AsNbSi (P4/nmm) was studied in DFT (PBE), where its E<sub>f</sub> equals -0.60 eV per atom. Mo<sub>2</sub>Ti (Fmmm) was studied in DFT (PBEsol) (remark: doubtful: it includes the strain energy of another functional's geometry), where its E<sub>f</sub> equals -0.07 eV per atom. InAlNSb (R3m) was studied in PET-OMAD-S (machine-learned potential), where its E<sub>f</sub> equals -0.02 eV per atom. CaCu<sub>4</sub>Zn (Cmmm) was studied in PET-MAD-S 1.6 (machine-learned potential), where its E<sub>f</sub> equals -0.18 eV per atom. A sheet of BiSbS3 (P21/m) (1 layer) was studied in r2SCAN meta-GGA (remark: doubtful: it includes the strain energy of another functional's geometry), where its E<sub>f</sub> equals -0.32 eV per atom. Within DFT (PBEsol), BiCsO<sub>8</sub>Re<sub>2</sub> (P-3m1) is found to have an E<sub>f</sub> of -1.48 eV per atom. Within DFT (PBE), W2MoSi4Ge2 (C2) is found to have an E<sub>f</sub> of -0.17 eV per atom. SSeSn (Imma) was studied in DFT (PBE), where its E<sub>f</sub> equals -0.34 eV per atom. A two-dimensional crystal of CdI2-type Se<sub>2</sub>Sn (1 layer) was studied in PBE+D3(BJ), where its E<sub>f</sub> equals -0.27 eV per atom. Within PET-OMat-S (machine-learned potential), HfSiSe (P4/nmm) is found to have an E<sub>f</sub> of -0.99 eV per atom. GaIn<sub>3</sub>Sb<sub>4</sub> (P-43m) was studied in DFT (PBEsol), where its E<sub>f</sub> equals -0.09 eV per atom. Within DFT (PBEsol), AlGaN<sub>4</sub>Sc<sub>2</sub> (P4/mmm) is found to have an E<sub>f</sub> of -1.31 eV per atom. Within PET-MAD-S 1.6+D3(BJ) (machine-learned potential), MoS<sub>2</sub>Se<sub>2</sub>W (Pm) is found to have an E<sub>f</sub> of -0.86 eV per atom. rock-salt ScN (Fm-3m) was studied in r2SCAN meta-GGA, where its E<sub>f</sub> equals -2.20 eV per atom. As measured, it has a formation enthalpy of -284.5 kJ/mol (single crystal, 298 K). TaMoW2CN3 (P3m1, No. 156) was studied in r2SCAN meta-GGA, where its E<sub>f</sub> equals -0.51 eV per atom. AlCuIn (Amm2) was studied in PET-OMAD-S (machine-learned potential), where its E<sub>f</sub> equals -0.03 eV per atom. Within PET-OMAD-S (machine-learned potential), SnGeSSe (Pmc21) (remark: doubtful: it includes the strain energy of another functional's geometry) is found to have an E<sub>f</sub> of -0.35 eV per atom. C<sub>2</sub>SiW (P6<sub>3</sub>mc) was studied in DFT (PBE) (remark: doubtful: it includes the strain energy of another functional's geometry), where its E<sub>f</sub> equals 0.31 eV per atom. Within DFT (PBE), Pd<sub>4</sub>S<sub>6</sub>SeTe (P1) (remark: doubtful: it includes the strain energy of another functional's geometry) is found to have an E<sub>f</sub> of -0.23 eV per atom. Al<sub>6</sub>NiPt<sub>2</sub>Ru<sub>3</sub> (Cmmm) was studied in DFT (PBEsol), where its E<sub>f</sub> equals -0.84 eV per atom. Within DFT (PBEsol), SiO2 (I-4) (remark: doubtful: it includes the strain energy of another functional's geometry) is found to have an E<sub>f</sub> of -2.88 eV per atom. When SiO2 (low quartz (α-quartz), P3121) is measured, the formation enthalpy is -910.9 kJ/mol (298 K). Within SevenNet-0 (machine-learned potential), O<sub>5</sub>Ta<sub>2</sub> (Cmmm) is found to have an E<sub>f</sub> of -2.89 eV per atom. Experiment gives O5Ta2 (β) a formation enthalpy of -489 kcal/mol, or -3.029 eV/atom (powder, 298.15 K, combustion bomb calorimetry). Within DFT (PBEsol), Cd<sub>2</sub>MgSe<sub>3</sub>TeZn (P1) is found to have an E<sub>f</sub> of -0.68 eV per atom. Within DFT (PBE), Cl<sub>3</sub>CsSc (Pm-3m) is found to have an E<sub>f</sub> of -1.96 eV per atom.